* VMoN (P31m, No. 157), in the unit cell of TiMoN: r2SCAN meta-GGA density of states within about 0.2 eV of the Fermi level 0.798 states/eV per atom
* Ta2WSiC4 (P3m1), -0.8% biaxial strain in the (0001) plane: DFT-LDA density of states within about 0.2 eV of the Fermi level 0.492 states/eV per atom, energy relative to the unstrained cell 1.648 meV/atom, mean in-plane stress, positive in tension -2.667 GPa
* Ta4NiPd5 (Cmmm, No. 65): r2SCAN+rVV10 density of states within about 0.2 eV of the Fermi level 0.652 states/eV per atom
* Y2NiZn (Fm-3m, No. 225): GGA-PBEsol density of states within about 0.2 eV of the Fermi level 0.598 states/eV per atom, mean Fermi velocity 4.338 10⁵ m/s, shear modulus (Hill average) 36.08 GPa, Young's modulus (Hill average) 94.10 GPa, elastic constant C11 128.2 GPa, elastic constant C12 55.82 GPa
* NaSnS2 (R-3m): r2SCAN meta-GGA density of states within about 0.2 eV of the Fermi level 0.534 states/eV per atom, mean Fermi velocity 3.426 10⁵ m/s, Drude plasma energy (mean over directions) 3.066 eV, Drude plasma energy (in the basal plane) 3.461 eV, Drude plasma energy (along c) 2.059 eV, resistivity times mean free path, ρλ (mean over directions) 20.52 10⁻¹⁶ Ω m²
* PdAu2AgIn (P3m1, No. 156), in the unit cell of CoAu2AgIn: GGA-PBEsol density of states within about 0.2 eV of the Fermi level 0.331 states/eV per atom
* Nb6MoPt (Pm-3, No. 200): vdW-DF-cx density of states within about 0.2 eV of the Fermi level 1.047 states/eV per atom
* TaInSe2 (P-6m2, No. 187): HISS density of states within about 0.2 eV of the Fermi level 0.341 states/eV per atom, mean Fermi velocity 6.111 10⁵ m/s